Calculated properties

Tl4Ba3S5 (P-3m1) by HSE06 → theoretical electronic band gap 1.5 eV
P2Rb2Si (Ibam, No. 72) by DD-r²SCANH with spin-orbit coupling → theoretical electronic band gap 2.6 eV